First-principles data

β-Si$_3$N$_4$, iron-on-silicon substitution (FeSi), charge 0, spin 2, about Cs symmetry, nucleus: N with 2 Si at 1.73 to 1.74 Å and 1 Fe at 1.81 Å, 1.81 Å from the atom with the most spin
functional: DD-PBE0 on HSE06 geometries
remark: the ground state is unsure
isotropic ¹⁴N hyperfine coupling a: -1.28 MHz
axial ¹⁴N hyperfine coupling b (A∥ = a + 2b): -2.47 MHz
net spin on the atom (in its Voronoi cell): -0.032 electrons